B19 MoIr [Pmma] by PBEsol with spin–orbit coupling -> resistivity at 300 K (a) 12 μΩ cm, resistivity at 300 K (b) 11 μΩ cm, resistivity at 300 K (c) 12 μΩ cm
In8 Ir1 La2 [P4/mmm] by PBEsol with spin–orbit coupling -> resistivity at 300 K (a) 18 μΩ cm, resistivity at 300 K (c) 52 μΩ cm
Ru3 Ta1 [P-6m2] by r2SCAN -> resistivity at 300 K (a) 18 μΩ cm, resistivity at 300 K (c) 54 μΩ cm
Au6 Ca2 Ge3 [P-62m] by PBEsol with spin–orbit coupling -> resistivity at 300 K (a) 100 μΩ cm, resistivity at 300 K (c) 30 μΩ cm